compound	space group	case	theory	remark	result
Rh1 Ti1 Zr1	P4/nmm	-	HSE03	without LO-TO splitting	highest-frequency Γ mode without LO–TO splitting 323 cm^-1
3R-MoSe2	R3m	+0.75% uniaxial strain along [11-20]	PET-OMAD-S+D3(BJ) (machine-learned potential)	-	strain energy 0.486 meV per atom; tension-positive uniaxial stress 1.183 GPa
Ag2 Ru1 Sc3	P4/mmm	ε_[001] = +2%, uniaxial	WC	-	D(E) averaged from about 0.2 eV below to about 0.2 eV above EF 0.746 states/eV per atom
Ge5 S1 Se2 Te2	Cm	-	PBEsol	-	bulk modulus K 46 GPa